r²SCAN run on Na2HfSi2O7 in P-1, evaluated at temperature T = 300 K finished: phonon frequency at which cumulative κ_lat reaches 50% of the total = 60 1/cm, phonon frequency at which cumulative κ_lat reaches 90% of the total = 345 1/cm
r²SCAN+rVV10 run on Sr3MnAs3 in Pnma, evaluated at temperature T = 600 K finished: phonon frequency at which cumulative κ_lat reaches 50% of the total = 42 1/cm, phonon frequency at which cumulative κ_lat reaches 90% of the total = 96 1/cm
r²SCAN run on CaZnSiO4·H2O in Cc, at 300 K finished: phonon frequency at which cumulative κ_lat reaches 50% of the total = 66 1/cm, phonon frequency at which cumulative κ_lat reaches 90% of the total = 143 1/cm
r²SCAN run on HoAuSn in F-43m, at 300 K finished: phonon frequency at which cumulative κ_lat reaches 50% of the total = 45 1/cm, phonon frequency at which cumulative κ_lat reaches 90% of the total = 116 1/cm
r²SCAN run on LiLa2VO6 in P-1, evaluated at temperature T = 600 K finished: phonon frequency at which cumulative κ_lat reaches 50% of the total = 63 1/cm, phonon frequency at which cumulative κ_lat reaches 90% of the total = 372 1/cm
r²SCAN run on Sr4RuO6 in R-3c, at 600 K finished: phonon frequency at which cumulative κ_lat reaches 50% of the total = 66 1/cm, phonon frequency at which cumulative κ_lat reaches 90% of the total = 230 1/cm
r²SCAN+rVV10 run on CuHg2GaTe4 in I-42m, evaluated at temperature T = 300 K finished: phonon frequency at which cumulative κ_lat reaches 50% of the total = 27 1/cm, phonon frequency at which cumulative κ_lat reaches 90% of the total = 75 1/cm
r²SCAN run on BaPdRhO6 in P312, evaluated at temperature T = 300 K finished: phonon frequency at which cumulative κ_lat reaches 50% of the total = 70 1/cm, phonon frequency at which cumulative κ_lat reaches 90% of the total = 258 1/cm